Simulation summary

Formula, System, Theory, Remark, Result
atomic O adsorbed on ferromagnetic Ni(111), "least strongly bound atom of the O adlayer (4.2 nm⁻², 2 per cell), lowest-energy site, other adatoms remaining on the surface", rev-vdW-DF2, -, lowest of the three vibrational frequencies of O (host atoms fixed) 391 cm⁻¹; middle of the three vibrational frequencies of O (host atoms fixed) 396 cm⁻¹; frequency ν of the stiffest of the three localized O modes with the host held fixed 484 cm⁻¹
one oxygen atom introduced into the amorphous WN structure, "in one simulation cell, at the energetically most favorable site, 2.05, 2.05, 2.15 and 2.21 Å from neighboring W atoms", DFT-r2SCAN, a learned potential made the glass, "lowest of the three O vibrational frequencies with host atoms fixed 323 cm⁻¹; O vibrational frequency (host atoms fixed, middle of three modes) 498 cm⁻¹; frequency of the highest of three localized O vibrations with the host held fixed 606 cm⁻¹"
interstitial O atom just below the stepped (101̄5) surface of ruthenium, "weakest-bound of 5 O_ads per cell (4.9 nm⁻²) taken to its lowest-energy O_sub site ≤ 2.15 Å deep, the rest remaining O_ads", rev-vdW-DF2, -, lowest of the three vibrational frequencies of O (host atoms fixed) 313 cm⁻¹; middle of the three vibrational frequencies of O (host atoms fixed) 492 cm⁻¹; frequency ν of the stiffest of the three localized O modes with the host held fixed 598 cm⁻¹
one oxygen atom introduced into the amorphous W₂N structure, "in one simulation cell, at the energetically most favorable site, 2.03, 2.03, 2.10 and 2.35 Å from neighboring W atoms", DFT-r2SCAN, "a most stable site has a host atom moved to another place, and a lower one may have been missed; a learned potential made the glass", "lowest of the three O vibrational frequencies with host atoms fixed 430 cm⁻¹; O vibrational frequency (host atoms fixed, middle of three modes) 511 cm⁻¹; frequency of the highest of three localized O vibrations with the host held fixed 542 cm⁻¹"
O adsorbed on Co/Si-terminated CoSi(100), "least strongly bound atom of the O adlayer (10.3 nm⁻², 8 per cell), lowest-energy site, other adatoms remaining on the surface", rev-vdW-DF2, "metastable, as a structure with a displaced host atom lies lower", lowest of the three vibrational frequencies of O (host atoms fixed) 323 cm⁻¹; middle of the three vibrational frequencies of O (host atoms fixed) 580 cm⁻¹; frequency ν of the stiffest of the three localized O modes with the host held fixed 724 cm⁻¹
subsurface interstitial O under the Si/Ti-terminated C54-TiSi2(131) surface, "axes a < b < c, the most weakly bound atom of an adsorbed layer of 5.4 O atoms/nm² (4 per cell), with the others left on the surface, most stable site up to 2.15 Å deep", rev-vdW-DF2, "metastable, as a structure with another adatom moved lies lower", lowest of the three vibrational frequencies of O (host atoms fixed) 303 cm⁻¹; middle of the three vibrational frequencies of O (host atoms fixed) 411 cm⁻¹; frequency ν of the stiffest of the three localized O modes with the host held fixed 610 cm⁻¹
one oxygen atom introduced into the amorphous Ni₅₀Ta₅₀ structure, "in one cell, at the highest saddle of the easiest endless path, with nearby atoms Ni 1.87, Ta 2.01, Ta 2.05, Ta 2.12 Å away", DFT-r2SCAN, "a learned potential made the glass; no mode is imaginary here, as the unstable one also moves the host", "lowest of the three O vibrational frequencies with host atoms fixed 265 cm⁻¹; O vibrational frequency (host atoms fixed, middle of three modes) 406 cm⁻¹; frequency of the highest of three localized O vibrations with the host held fixed 607 cm⁻¹"
atomic O on the Sc-terminated ScSi(010) surface, "axes c < a < b, the most weakly bound atom of an adsorbed layer of 10.3 O atoms/nm² (6 per cell), with the others left on the surface, most stable site", rev-vdW-DF2, "metastable, as a structure with a displaced host atom lies lower", lowest of the three vibrational frequencies of O (host atoms fixed) 187 cm⁻¹; middle of the three vibrational frequencies of O (host atoms fixed) 494 cm⁻¹; frequency ν of the stiffest of the three localized O modes with the host held fixed 521 cm⁻¹